DFT results

Task: estimate the r²SCAN + dilute-defect thermodynamics result for VSi2 (P6_222, no. 180) (0.2 at.% excess Si) (remark: this method missed its lab check on diffusion in compounds; a lower path may exist).
Answer: effective activation energy for V interstitial-mediated diffusion in the basal plane at 300 °C (formation + migration) 9.17 eV